PBEsol gives the anatase polymorph of TiO2 with 2 Y and 1 W incorporated substitutionally at Ti sites for every 8 formula units (most stable ordering identified (P1), optimized at zero stress, undistorted anatase axes labeled so that a ≤ b, single-domain state at 0 K and fixed strain) (remark: the same calculation in r2SCAN+rVV10 missed its lab check; the anatase cell is partly reconstructed; seems to include a switch that may be irreversible; the cell is polar, so this may be a frozen ferroelectric's response) a secant permittivity along b between ±1 MV/cm of 95.5, a ΔP_b at 1 MV/cm (stiffer polarity) of 3.05 μC cm⁻², an ESD at 1 MV/cm along b (stiffer bias polarity) of 1.47 J/cm³, an induced polarization ΔP at E = 1 MV/cm in the more polarizable sense of b of 13.68 μC cm⁻² and a dielectric energy density at 1 MV/cm applied in the more easily polarised sense of the b axis of 2.50 J/cm³.

HSE06 gives O interstitial in amorphous In-Ga-Zn-O (In:Ga:Zn = 1:3:6) (mean over 3 sites with 1 In + 2 Ga around the defect's anion, Fermi level at the conduction band minimum, against ½O2) (remark: a learned potential made the glass; not checked against measurements, and a related check on crystals missed) an E^f (q = -2) of -1.65 eV.

HISS gives an O vacancy near the interface of SiO2 on Si(001) under 1.5% biaxial tension (2.7 Å into the amorphous SiO2 from interface 1, at a site bonded to 2 Si, Fermi level at the VBM of Si, against O2 molecules) (remark: one site in one model; not converged with the cell's size; not checked against measurements) a defect formation energy E_f for q = +2 of 9.05 eV.

HSE06 on r²SCAN geometries predicts that a Ga atom (neighbours O at 1.82, 1.86 and 1.89 Å; nearest metal Zn at 2.57 Å; 4.32 Å from the defect) with the most spin in its sphere at an O vacancy holding one H (charge 0; as H on metal; the missing O was bonded to 2 In and 2 Zn; nearest metals Zn at 1.9 Å, In at 2.1 Å, In at 2.3 Å, Zn at 2.4 Å and Ga at 2.7 Å) in amorphous In-Ga-Zn oxide (In:Ga:Zn = 2:1:2) (remark: a learned potential made the glass; it may ionize in a larger cell; this form is never the stable one in HSE06) has a site-projected s spin magnetisation (PAW sphere) of 0.135 electrons, a p spin population ρ_p inside the atom's PAW sphere of 0.125 electrons and a local d spin magnetization in the PAW sphere of 0.004 electrons.